β-Si₃N₄(0001) surface terminated with 6.0 NH₂ and 6.0 NH per nm², band of the wag of NH2 bonded to two Si (one mode per cell) at the reacting site before the step N-MoF5* + N2H4 → N-MoF4(NHNH2)* + HF (earlier: MoF6 binds at N-H and loses F as HF; one surface proton had also moved), 1.5 nm² per periodic cell / DFT-PBEsol (remark: not checked against measurements; rough, from few k-points) / in-plane IR intensity per cell (x + y): 240 km/mol
H-covered GaN(0001), strained by +3.0% in its plane, reaction H* + H* → H2(g) (recombinative desorption) at two neighbouring top atoms (Ga-H and Ga-H), H adatoms at 0.75 per surface atom, 1.11 nm² cell / transition-state theory on rev-vdW-DF2//r²SCAN+rVV10 (remark: r2SCAN+rVV10 missed its lab check on barriers) / log10 of the rate constant in s⁻¹ at 700 °C: 2.9 / log10 of the rate constant in s⁻¹ at 900 °C: 4.9 / log10 of the rate constant in s⁻¹ at 1100 °C: 6.4